Simulation summary

DFT-r2SCAN run on an O vacancy in amorphous In-Sn-Zn oxide (In:Sn:Zn = 3:1:2), mean over sites (remark: a learned potential made the glass; not checked against measurements; the RPA puts such levels lower in energy; some of its traps are shallow in r2SCAN, and may ionise in a larger cell; leaves out sites that trap nothing; at some sites another trap is over 1 eV lower) finished: (2+/0) charge transition level below the CBM = -0.67 eV, trap depth below E_C of the (+2/0) level, after any downhill migration hop in each charge state = -0.73 eV, ε(+2/0) referenced downward from E_CBM, both charge states constrained to one site = -0.39 eV
a mean-field microkinetic model on rev-vdW-DF2 (worse than guessing on published processes) run on Ir growth on Ir(100) by thermal ALD, half-cycle A: Ir(acac)(CO)₂, half-cycle B: H₂, doses: 10 Pa for 2 s then 100 Pa for 10 s, with 5 s purges, acac: acetylacetonate (remark: this model missed its lab check; the model has no sink for the precursor's carbon, so any that stays limits growth; no growth of Ir, with solid C favoured; that may be false, as this functional puts deposition too far uphill) finished: net Ir deposition per ALD cycle at 100 °C = 0.0059 atoms/nm²
r²SCAN with semicore states run on a-In–Ga–Zn–O with cation ratio In:Ga:Zn = 5:1:6, O atom (bonded to 2 In and 1 Ga at 1.85 to 2.17 Å), defect-free, quenched sample 6 (remark: such values missed their lab check; a learned potential made the glass) finished: electric quadrupole coupling constant C_Q of the O-17 nucleus = 3.29 MHz
TASK on r²SCAN geometries run on O-doped cubic BN (F-43m) with 1.56% of the N sites substituted (1.3×10²¹ cm⁻³), periodic array of neutral dopants, at the undoped r2SCAN lattice, no spin-orbit coupling (remark: not checked against measurements; the Fermi level is uncertain) finished: Fermi level position above the CBM = 0.367 eV
r²SCAN+rVV10 run on wurtzite-phase Al₀.₆₇Sc₀.₃₃N (0001) layer between two grounded Ti-terminated TiN (111) contacts, 8 cation planes thick, ordered alloy with zigzag chains of the rarer cation, rock-salt TiN strained to fit the film, abrupt single-domain model, with Ru in place of the metal of the electrode's first plane at its top interface, polarized toward the top interface (remark: not checked against measurements; the electrode is strained by up to 5.6%) finished: ΔSBH_n (top interface, relative to unmodified) = -0.02 eV
DFT-r2SCAN run on P-4m2 InAlP₂ doped with 1.4×10²¹ cm⁻³ Zn (12.5% of the In sites), ordered alloy, periodic array of neutral dopants, at the undoped r2SCAN lattice (remark: the same calculation in HSE06 missed its lab check) finished: effect of spin-orbit interaction on the optical effective mass m*_opt (pure host, rigid bands, equal hole count) = 4 %
transition-state theory on HSE06-D3(BJ)//r²SCAN+rVV10 with a CCSD(T) cluster correction run on β-Si₃N₄(101̄0) with a mixed termination of 4.5 NH₂ nm⁻² and 4.5 NH nm⁻², etch step (*N)2SiF2 + H2O(g) → (*N)SiF2(OH) + *NH (H2O breaking the Si-N back bond; once the site has reacted with 1 HF), 1.32 nm² cell (remark: r2SCAN+rVV10 missed its lab check on barriers; a lower path may exist) finished: common logarithm of the rate in s⁻¹ per empty site for crossing the barrier from the gas at 1 Torr and 250 °C = -12.8, common logarithm of the rate in s⁻¹ per empty site for crossing the barrier from the gas at 1 Torr and 600 °C = -6.9, common logarithm of the rate coefficient in s⁻¹ for crossing the barrier from the adsorbed state at 25 °C = -23.8, common logarithm of the rate coefficient in s⁻¹ for crossing the barrier from the adsorbed state at 250 °C = -8.6, common logarithm of the rate coefficient in s⁻¹ for crossing the barrier from the adsorbed state at 600 °C = -0.6
r²SCAN on r²SCAN+rVV10 geometries run on clean (111) surface of rhodium, Cl atom (in Cl4W; bonded to W, and to Rh of the surface; one of 3 alike) of the adsorbed product of the step WCl5 → WCl4* + Cl*, coverage 1.01 per nm² (remark: the product may have lower forms) finished: Bader atomic charge q(Cl) in the electronic ground state = -0.47 e, Bader atomic charge q(Cl) in the core-hole final state, hole charge counted = -0.01 e, increase in the adsorbate's Bader electron population with the core hole (an overestimate of the charge transfer) = 0.77, range (max − min) of Cl 2p3/2 shifts over like atoms in the initial-state approximation = 0.34 eV